{"compound": "OH⁻-induced Ge–Ge cleavage of GeH2(GeH3)-GeH3 in water (cluster model for Ge)", "system": "without additional explicit water molecules, etchant 1 mol L⁻¹, associative route", "method": "LC-ωPBE-D3(BJ)/SMD//B3LYP-D4", "remark": "this method missed its lab check; the change with temperature is unreliable; with so few waters the barrier may be far off; ωB97M-V's barriers for Ge and SiGe are far above those from measured etch rates", "lg(k/s⁻¹) per bond from Eyring theory at 80 °C and c(etchant) = 1 mol/L": -0.9}
{"compound": "amorphous In-Ga oxide (In:Ga = 1:2)", "system": "O atom (bonded to 2 In and 1 Ga; 3.79 Å from the defect) at an O vacancy (charge +2; the missing O was bonded to 3 In and 1 Ga; nearest metals Ga at 2.3 Å, In at 2.3 Å, In at 2.4 Å, In at 2.7 Å and Ga at 2.9 Å)", "method": "DFT (r2SCAN)", "remark": "not checked against measurements; a learned potential made the glass; without the cell's charged background, about 0.2 eV higher per unit of positive charge; with the core hole its sign may differ", "initial-state O 1s core-level binding energy shift relative to the O average in the defect-free film [eV]": -0.85, "initial-state O 1s core-level binding energy shift relative to the same atom in the defect-free structure [eV]": -0.05}
{"compound": "H2O2/HF oxidation of the Ge-Ge bond in GeH(OH)2-GeH3, a cluster model of germanium, in water", "system": "+3 explicit H2O, [preassociated etchant] = 1 M, stepwise oxidation", "method": "B3LYP-D4/C-PCM", "remark": "this method missed its lab check; ωB97M-V's barriers for Ge and SiGe are far above those from measured etch rates", "increase in Gibbs energy at 25 °C across the pair of points setting the barrier in ωB97M-V [kJ mol⁻¹]": 102.1}
{"compound": "α-cristobalite SiO2(101) surface with 4.9 single silanol groups per nm²", "system": "band of the bend of OH bonded to Si (mixed with the Si-O stretch of OH bonded to Si; motion of the slab's own bonds; the higher in wavenumber of 2 such; one mode per cell) at the reacting site before the step O-HfCl3* + O → O-HfOCl2* + Cl (earlier: HfCl4 binds at O-H and loses Cl as HCl), lateral cell size 1.6 nm²", "method": "DFT-PBEsol", "remark": "such values missed their lab check in r2SCAN+rVV10", "harmonic frequency [cm^-1]": 982}
{"compound": "near-interface O vacancy in Al2O3/Si(001)", "system": "lower Si(001)/a-Al2O3 interface (interface 2), 2.3 Å into the a-Al2O3, site bonded to 3 Al", "method": "hybrid DFT (HSE06)", "remark": "one site in one model; one charge is only metastable; the glass itself may hold the carrier; includes a wider rearrangement of the stack; this method missed its lab check", "(+1/0) charge transition level above the Si VBM [eV]": 1.25, "separation of the Si conduction-band bottom from the +1/0 charge-state transition level, E_CBM − ε [eV]": -0.12, "Fermi level above the amorphous Al2O3 VBM at which charge states +1 and 0 have equal formation energy [eV]": 4.49, "depth of the (+1/0) defect level below the conduction band edge of amorphous Al2O3 [eV]": 0.95}
{"compound": "monoclinic ZrO2(-111) bearing 4.5 bridging OH per nm² (hydroxylated)", "system": "reaction O-H* + Zr(OMe)4 → O-Zr(OMe)3* + MeOH (first ligand exchange), periodic cell with a 1.33 nm² cross section", "method": "r2SCAN+rVV10", "saddle-point distance R(H···O) of the bond formed in the reaction [Å]": 1.18, "saddle-point distance R(Zr···O) of the bond formed in the reaction [Å]": 2.05, "saddle-point distance R(O···H) of the bond broken in the reaction [Å]": 1.24, "saddle-point distance R(Zr···O) of the bond broken in the reaction [Å]": 2.33, "lower limit on ν_i of the TS imaginary mode [cm^-1]": 754}
{"compound": "In vacancy in the interface region of Al2O3 on In-terminated InP(001)", "system": "IF 1, upper cation-terminated (001) InP face against Al2O3, depth 3.5 Å in InP, NN: 4 P", "method": "HISS", "remark": "one site in one model; includes a wider rearrangement of the stack; the same calculation in HSE06 missed its lab check", "spacing of the (q/q−1) and (q+1/q) charge transition levels, U_eff = ε(q/q−1) − ε(q+1/q), at q = -2 [eV]": -0.45}
{"compound": "In substituting for one Si atom in the top layer of the Ni/Si-terminated NiSi(010) surface", "system": "indexed with b < a < c", "method": "rev-vdW-DF2", "In height above the topmost atoms of the clean surface [Å]": 0.60, "In displacement from the ideal lattice site [Å]": 0.68, "minimum In–Ni interatomic distance [Å]": 2.65, "minimum In–Si interatomic distance [Å]": 3.05, "net charge on indium (Bader partitioning) [e]": 0.35, "maximal displacement magnitude among host atoms [Å]": 0.12}
{"compound": "OH-terminated α-Al2O3(1-102) with terminal and bridging OH densities of 4.1 and 4.1 nm⁻², respectively", "system": "O atom (bonded to H and C, and to Al of the surface; accepting an H bond from O, donating an H bond to O) of intact adsorbed EtOH, surface coverage 0.82 nm⁻²", "method": "PBEsol ΔSCF on r2SCAN+rVV10 geometries", "O 1s binding energy (referenced to the vacuum level of the adsorbate-free surface, calibrated to one measured line) [eV]": 538.26, "O 1s binding energy shift relative to the substrate peak [eV]": 2.40}
{"compound": "bare θ-TaN(0001), ending in Ta", "system": "ordered monolayer of the phosphonic acid C10H6F17O3P (R-PO(OH)2 → RPO3H* + ½ H2, R = 1H,1H,2H,2H-perfluorodecyl), 3.36 molecules per nm², 1 per cell", "method": "optB88-vdW on rev-vdW-DF2 geometries", "remark": "this kind of calculation missed its lab check; such changes were mostly too negative; noisy by about 0.05 eV; a packing that reacted further is lower, so the layer may not last", "WF shift vs. uncoated substrate [eV]": -2.48}
{"compound": "elementary step O2* → 2O* on Ir(111) with a Cl precoverage of 7.8 × 10¹⁴ atoms/cm²", "system": "simulation cell of 1.03 nm² in the surface plane", "method": "rev-vdW-DF2", "remark": "not checked against measurements; the layer rearranges into a higher form than its reference, and a lower one may exist; the search may have missed a lower arrangement of the layer", "reaction energy relative to isolated adsorbed species, without coadsorbate interactions [eV]": -1.24}
{"compound": "metal-ferroelectric-metal stack of (001)-oriented P4mm PbTiO3 and Cr(001) electrodes at zero bias", "system": "16 cation planes thick, ending in TiO2 below and PbO above, bcc Cr strained to fit the film, abrupt single-domain model", "method": "r2SCAN+rVV10", "remark": "not checked against measurements; carriers spilled into the film in r2SCAN+rVV10, so barriers and fields reflect a pinned band edge, not the interface", "top-electrode voltage that equalises the energies of the two polarisation states (to first order) [V]": -0.48}
{"compound": "unpassivated germanium (100) in the p(2×2) tilted-dimer structure", "system": "surface Ge atom (bonded to 3 Ge, and to Hf of the adsorbate; 0.2 Å below the adsorbate-free surface's top heavy atom; one of 2 alike) beside intact adsorbed Hf(NMe2)4, surface coverage 0.78 nm⁻²", "method": "r2SCAN+rVV10", "length of the shortest germanium–germanium bond [Å]": 2.47, "longest Ge–Ge bond length [Å]": 2.53, "Ge–Hf bond length to the adsorbate [Å]": 3.12}
{"compound": "TaBr5 on Si-terminated TaSi2(10-12) with 11.8 preadsorbed Si atoms per nm²", "system": "simulation cell of 1.53 nm² in the surface plane", "method": "RPBE//rev-vdW-DF2", "remark": "the same calculation in rev-vdW-DF2 missed its lab check on clean surfaces; an adsorbed state may be short-lived; the clean surface was searched harder than the layer", "adsorption energy penalty vs. the clean surface (positive = weaker binding) [eV]": 0.29}
{"compound": "beta-Ga2O3", "space_group": "C2/m", "system": "S on O's site, charge +4, on the O site with 3 Ga at 1.84 to 1.94 Å, atom: S with 2 O at 1.58 to 1.59 Å and 2 Ga at 2.39 to 2.40 Å, part of the defect", "method": "DFT (r2SCAN)", "remark": "metastable, as the same atoms form a lower defect", "net Bader charge on S in the ground state [e]": 1.22}
{"compound": "thermal NiSi2 ALD on Si-terminated NiSi2(111) with the amidinate precursor Ni(Me-amd)2 followed in turn by the co-reactants SiCl4 and H2", "system": "doses: 10 Pa for 2 s then 100 Pa for 10 s then 100 Pa for 10 s, with 5 s purges, Me-amd: N,N'-dimethylacetamidinate", "method": "a mean-field microkinetic model on optB88-vdW//rev-vdW-DF2 (worse than guessing on published processes)", "remark": "this model missed its lab check; growth from the precursor alone may be false; the precursor already loosens a ligand as it lands; the model has no sink for the precursor's carbon, so any that stays limits growth; saturation is unsure, as dense layers rebuild the surface; no growth of NiSi2, with solid C favoured; that may be false, as this functional puts deposition too far uphill", "net growth per cycle (GPC) of Ni at 200 °C [atoms/nm²]": 0.012, "net growth per cycle (GPC) of Si at 200 °C [atoms/nm²]": 0.00}
{"compound": "wurtzite GaN", "space_group": "P63mc, No. 186", "system": "N_i–Si_Ga center, lowest formation energy configuration for each q", "method": "DFT (r2SCAN)", "remark": "the pair may not be bound; not checked against measurements", "relaxation volume of the defect with charge +2, electron chemical potential at the VBM [Å³]": 9.4, "Ω_rel for q = +2 with E_F at the conduction-band minimum [Å³]": 20.8, "dE_f/dε_∥ ((001) biaxial strain, tension positive, charge state +2, E_F = E_VBM) [meV/%]": -193, "minimum ∂E_form/∂ε over orientations, uniaxial tension along [100] with lateral relaxation, charge state +2, Fermi level at E_v [meV/%]": -80, "max ∂E_form/∂ε for [100] uniaxial stress, tension positive, maximum taken over orientations, charge state q = +2, ε_F = VBM [meV/%]": -34}
{"compound": "added sulfur atom in amorphous Ti35Al15N50", "system": "in one cell, at the most stable site, with nearby atoms Ti 2.35, Ti 2.39, Ti 2.45, Ti 2.50, Al 2.54, Ti 2.60 Å away, without zero-point energy", "method": "RPBE on rescaled r2SCAN geometries", "remark": "not checked against measurements; a site's energy may be too low, if the glass itself settled; a most stable site has a host atom moved to another place, and a lower one may have been missed; a learned potential made the glass", "solution energy per atom at the most stable site relative to triplet S2 gas [eV]": -2.26}
{"compound": "an O vacancy in amorphous In2O3", "system": "mean over samples", "method": "HISS + transition-state theory with r2SCAN prefactors", "remark": "a learned potential made the glass; not checked against measurements; some of HISS's saddles weren't converged", "log10 D (cm²/s) at 100 °C, E_F at the CBM, with trapping in charge state 0": -19.5, "log10 D (cm²/s) at 200 °C, E_F at the CBM, with trapping in charge state 0": -15.5, "log10 D (cm²/s) at 300 °C, E_F at the CBM, with trapping in charge state 0": -13.0, "log10 D (cm²/s) at 400 °C, E_F at the CBM, with trapping in charge state 0": -11.1}
{"compound": "cubic Sc2O3", "system": "Ba_Sc center, at the 8a Wyckoff position with 6 O nearest neighbours, average distance 2.12 Å", "method": "r2SCAN with HSE06 band edges + a polaron self-interaction correction", "remark": "a charge may not be stable; such peaks were too low in GaN; this method missed its lab check on levels", "peak emission energy E_em for electron capture at charge 0 (if radiative) [eV]": 3.34}
{"compound": "GaP", "space_group": "F-43m", "system": "cleavage on the (111) plane", "method": "DFT (r2SCAN)", "remark": "this method missed its lab check; may depend on the slab's thickness; leaves out plastic flow and lattice trapping", "K_Ic (Griffith) [MPa m^0.5]": 0.60}
{"compound": "double Cl substitution at adjacent upper and lower S sites of an isolated 2H-WS2 monolayer", "method": "rev-vdW-DF2", "remark": "a lower bound, as the guest's own compounds aren't counted; not checked against measurements", "neutral-state formation energy, W-rich, relative to Cl2 gas for Cl [eV]": 0.08, "neutral-state formation energy, S-rich, relative to Cl2 gas for Cl [eV]": 2.57}
{"compound": "layered hexagonal (held flat) AlN with Ca on 16.7% of the cation sites and Hf on 16.7% of the cation sites", "system": "clamped to the wurtzite phase's (0001) plane at 0% biaxial strain, one quasi-random Al32Ca8Hf8N48 cell", "method": "DFT (LDA)", "remark": "not checked against measurements", "relative energy with respect to the wurtzite film [meV per formula unit]": 270.9}
{"compound": "cyclo[CH2CH2CHCHCH] on Al-terminated D0₂₃-type ZrAl3(110)", "method": "rev-vdW-DF2", "remark": "this method missed its lab check", "formation energy relative to CH4(g) and H2(g) [eV]": 4.26}